Computed values

Calculations on S at an interstitial site (S_i) in NiAl (nickel monoaluminide) (space group Pm-3m) (energetically most favorable site, S supplied by H2S precursor, H2 given off) with RPBE on rescaled r2SCAN geometries (remark: not checked against measurements) yield a heat of solution without zero-point correction of 4.13 eV and an impurity solution energy after r2SCAN zero-point correction of 4.07 eV.

With r2SCAN-D4/SMD//B3LYP-D4, we obtain for the aqueous-phase reaction between H2O2 and Ge(OH)3(OGeH3) forming Ge(OH)3(OOH) and GeH3(OH) (un-ionized molecules at 1 M in pure water, without explicit solvation) (remark: checked against only a few measurements) a G(products) − G(reactants) at 25 °C of 16.0 kJ mol⁻¹.

With ωB97M-V//ωB97X-D3(BJ), we obtain for the gas-phase release of a singly charged chlorine cation from Si(SiCl3)Cl2⁺ to form Si(SiCl3)Cl (remark: not checked against measurements) an energy change on dissociation at 0 K of 8.88 eV.

With r2SCAN + T-matrix and Boltzmann transport, we obtain for an Er-on-C substitution in 4H-SiC (4H polytype, quasi-cubic (k) C site, charge +3, Er relaxed off the site, like an interstitial beside a vacancy, no free-carrier scattering, 1e20 defects/cm³) (remark: this method missed its lab check on dopants that give free carriers) an avg. phonon-defect scattering rate (ΔM only, f = 2 THz) of 3.3 ns⁻¹, an avg. phonon-defect scattering rate (ΔM only, f = 3 THz) of 36 ns⁻¹, an avg. phonon-defect scattering rate (ΔM only, f = 4 THz) of 480 ns⁻¹, an avg. phonon-defect scattering rate (ΔM only, f = 6 THz) of 170 ns⁻¹, an avg. phonon-defect scattering rate (ΔM only, f = 8 THz) of 66 ns⁻¹ and an avg. phonon-defect scattering rate (ΔM only, f = 12 THz) of 79 ns⁻¹.

With r2SCAN, we obtain for the Σ3 (110)/(114)[1-10] asymmetric tilt grain boundary in CsCl-type RhAl (remark: not checked against measurements) a grain-boundary energy γ_GB of 1.448 J m⁻² and a V_exc per unit area of 0.42 Å.

With ωB97M-V//ωB97X-D3(BJ), we obtain for the gas-phase dissociation AlH2(OMe)⁺ → AlH2⁺ + OCH3 (remark: not checked against measurements) an energy change on dissociation at 0 K of 2.13 eV.

Calculations on the gas-phase reaction HfCl4 + Si(OH)(OSiH3)3 → Hf(OH)Cl3 + SiCl(OSiH3)3 (second reactant: a molecular model of a lone silanol; surface modeled: silica) with ωB97X-D3(BJ) (remark: another of the model's groups binds in the highest saddle, which may lie too low) yield a S(TS) − S(separated reactants) at 298 K and 1 bar on the singlet spin surface of -234.7 J/(mol K) and a vibrational zero-point component of Δ‡H on the singlet PES referenced to the separated reactants of 6.9 kJ mol⁻¹.

With rev-vdW-DF2, we obtain for SiCl2OCH(CH2N(CH3)2)(CH3)(ads) on Ni2Si(100) with Ni surface termination (δ phase, axis convention b < a < c) a minimum adsorbate–surface N–Ni distance of 2.06 Å, a minimum adsorbate–surface Si–Ni distance of 2.21 Å, a minimum adsorbate–surface Cl–Ni distance of 2.33 Å, a C–C bond length in the adsorbate of 1.52 Å, a longest carbon-nitrogen bond length in the adsorbate of 1.50 Å and a C–O bond distance in the adsorbate of 1.42 Å.

Calculations on the aqueous conversion of [Ti(C2H7O7P2)(OH)(H2O)3]²⁺ (octahedral, singlet, ligand bound by 2 phosphoryl O, protonated at alcohol O and phosphoryl O ×3) to [Ti(C2H8O7P2)(OH)2(H2O)2]²⁺ (octahedral, singlet, ligand bound by 2 phosphoryl O, protonated at alcohol O and phosphoryl O ×4) (balanced by liquid water; ligand, in any protonation state: 1-hydroxyethane-1,1-diphosphonate) with ωB97M-V/SMD//B3LYP-D4 with no outer waters (remark: not checked against measurements) yield a standard Gibbs energy difference (products − reactants) at 25 °C of 9.1 kJ mol⁻¹.

Calculations on the gas-phase dissociative electron attachment e⁻ + SiF3(Me-amd) → SiF2(Me-amd) + F⁻ (Me-amd: N,N'-dimethylacetamidinato) with r2SCAN-D4//ωB97X-D3(BJ) (remark: not checked against measurements) yield a thermodynamic threshold energy at 0 K of 3.46 eV.

With r2SCAN, we obtain for an interstitial N2 molecule in amorphous In-Ga-Zn oxide (In:Ga:Zn = 1:3:2) (Q = 0, molecular N2 configuration, N–metal coordination number 0 for both atoms) (remark: a learned potential made the glass) a d(N–N) of 1.094 Å, a wavenumber of the highest harmonic normal mode of the defect in a frozen host of 2393 1/cm and an average Bader charge of those N atoms of -0.04 e.

With PBEsol, we obtain for BaTiO3 (perovskite) ((001) epilayer, +2% equibiaxial strain, Amm2, pseudocubic axes chosen so that a ≤ b) (remark: the same calculation in r2SCAN+rVV10 missed its lab check; the cell is polar, so this may be a frozen ferroelectric's response; r2SCAN+rVV10 missed a lab check of how strain shifts anatase's soft mode) a polar soft-mode frequency ω_SM along a of 151 1/cm, a soft-mode frequency along the b axis of 151 1/cm, a wavenumber of the soft transverse optical phonon polarised along c of 136 1/cm, a relative weight of the soft mode in the phonon part of the permittivity (E ∥ a) of 0.23, a fractional soft-mode contribution to ε_ion along b of 0.24 and a relative contribution of the soft mode to the lattice dielectric constant along c of 0.99.

With r2SCAN+rVV10 + transition-state theory with a kT/h prefactor, we obtain for an interfacial Si dangling bond with two Si and one Ge neighbours at HfO2/SiO2 on Si0.5Ge0.5(001) coherently strained to Si (0.6 Å into the Si0.5Ge0.5 from interface 4, the lower (001) face of Si0.5Ge0.5 against SiO2, total charge 0, reaction: Si• + H2 → Si-H + H) (remark: one path at one site in one model; the released atom ends up bonded, not free; the products have a lower arrangement; the same calculation in HSE06 missed its lab check) a log10(k_rev/s⁻¹) with zero-point energy correction at 125 °C of 5.4 and a log10(k_rev/s⁻¹) with zero-point energy correction at 400 °C of 8.7.

Calculations on oxygen interstitial (O_i) in low-density amorphous InGaZnO4, density 5.53 g/cc (at a site where it rests at charge 0 as a peroxide ion, with O bonded to Zn at 1.89 Å, In at 2.10 Å, and O bonded to Ga at 1.88 Å, Zn at 2.13 Å) with r2SCAN (remark: a learned potential made the glass; not checked against measurements, and a related check on crystals missed; one site in one model; includes a lasting rearrangement of the glass) yield a (0/2−) transition level above the valence band of 0.53 eV.

Calculations on the reaction Si-Si + HCl → Si-Cl + H-Si of one molecule with one Si-Si bond in hydrogenated amorphous silicon carbide (a-SiC:H, 42 at.% H, Si40C44H60 cell) (one typical scissile bond of 2.39 Å, first coordination shell of the attacked Si: 1 H, 2 C, 1 Si, of the leaving Si: 2 C, 2 Si at 95°, 115° and 130° from the bond) with PBE0-D3(BJ) on r2SCAN+rVV10 geometries (remark: the glass is a bond-switching model; the highest of 2 saddles) yield a computed transition-state band gap at Γ of 4.04 eV.

With B2GP-PLYP-D3(BJ)//ωB97X-D3(BJ), we obtain for the gas-phase dissociation InF3(PMe3) → InF3 + PMe3 (remark: not checked against measurements) a bond dissociation energy D_0 of 1.75 eV.

Calculations on SiHF* → SiH* + F* on Ru(0001) with RPBE//rev-vdW-DF2 (remark: a bond is so stretched that an adsorbate may be little more than its pieces; the barrier may be far too high, as the path may not begin at the reactant's lowest pose) yield an activation energy (E_a) relative to the adsorbed reactant state of 1.58 eV.

Calculations on the gas-phase reaction Mg(NEtMe)2 + NH3 → Mg(NH2)(NEtMe) + HNEtMe with r2SCAN-D4//PBE0-D3(BJ) (remark: not checked against measurements; the saddle lies below the separated products; the reactants first form a complex; the barrier from the reactants' complex may be much higher) yield an enthalpy of activation, ΔH‡, at T = 298 K for a single step, with separated reactants as the zero of enthalpy of -65.0 kJ mol⁻¹.

Calculations on the Ni-Bi compound NiBi3 (space group Pnma) (relaxed using the r2SCAN functional, b the shortest axis and c the longest) with r2SCAN with spin–orbit coupling + Boltzmann transport with a constant mean free path (remark: not checked against measurements; without dispersion, so weakly bound layers or chains may lie too far apart) yield a Δρ_⊥/ρ_0 (orbital, averaged over three axes, Bλ = 100 T·nm) of 2.0 %, a Δρ_⊥/ρ_0 (orbital, averaged over three axes, Bλ = 1000 T·nm) of 69 %, a relative resistivity change from orbital motion in a longitudinal magnetic field, averaged over three axes at Bℓ = 100 T nm of 0.62 % and a relative resistivity change from orbital motion in a longitudinal magnetic field, averaged over three axes at Bℓ = 1000 T nm of 15 %.

With r2SCAN+rVV10//rev-vdW-DF2, we obtain for the dissociation step *CH2C → *CH2 + *C on the (100) facet of HfN terminated by both Hf and N (remark: the same calculation in rev-vdW-DF2 missed its lab check; the program warned about an electronic state; the barrier may be too low, as DFT didn't follow the whole path) an activation energy (E_a) relative to the adsorbed reactant state of 1.54 eV.

With transition-state theory with Eckart tunneling on CCSD(T)//ωB97X-D3(BJ) (ωB97X-V for some structures), we obtain for the silyl-transfer reaction WOF4 + SiH4 → WO(SiH3)F3 + HF in the gas phase (remark: not checked against measurements; its basis overbinds saddles with such heavy atoms, so the barrier is probably too low) a log10 of the bimolecular rate constant in cm³/(molecule·s) at 100 °C (high-pressure limit) of -39.5, a log10 of the bimolecular rate constant in cm³/(molecule·s) at 200 °C (high-pressure limit) of -33.8, a log10 of the bimolecular rate constant in cm³/(molecule·s) at 300 °C (high-pressure limit) of -30.1 and a log10 of the bimolecular rate constant in cm³/(molecule·s) at 400 °C (high-pressure limit) of -27.4.

With RPBE//rev-vdW-DF2, we obtain for ScCp2Cl adsorbed on Sc/Si-terminated ScSi(010) (axes c < a < b) (remark: the same calculation in rev-vdW-DF2 missed its lab check) an adsorption energy, with more negative values meaning stronger binding of -0.65 eV and a formation energy taking Sc(s), CH4(g), HCl(g) and H2(g) as the reference states of 8.50 eV.

Calculations on antipolar orthorhombic (Pbca) HfO2 with La on 6.25% of the cation sites and compensating vacancies on 1.56% of the O sites, with the dopants filling adjacent cation planes in turn, normal to the polar phase's c axis (stress-free, Hf30La2O63 cell) with LDA (remark: not checked against measurements) yield a min(a_pc, b_pc, c_pc) of 4.984 Å, a b_pc (a_pc ≤ b_pc ≤ c_pc) of 5.036 Å and a longest edge of the pseudocubic cell of 5.196 Å.

Calculations on the C-vacancy pair (C_O–V_O) in alpha-aluminium oxide (space group R-3c) (charge 0, C1 symmetry, local vibrational mode: the highest of 2) with PBEsol at r2SCAN's lattice (remark: its lab check passed, but had no case like this) yield a harmonic frequency of 1043 1/cm.